[PBEsol ΔSCF on r²SCAN+rVV10 geometries] clean (111) surface of rhodium, surface Rh atom (bonded to 9 Rh, and to N and Si of the adsorbate; 0.1 Å above the adsorbate-free surface's top heavy atom) beside reacted SiH2(NMe2)2 (split into C4H12N2Si (on Rh) and 2 × H (on Rh)), coverage 1.01 × 10¹⁴ cm⁻² (remark: its lab check passed, but had no case like this; other products may be lower): Fermi-referenced Rh 3d5/2 XPS binding energy calibrated to a single measured peak = 307.17 eV, Rh 3d5/2 binding energy shift relative to the substrate peak = -0.05 eV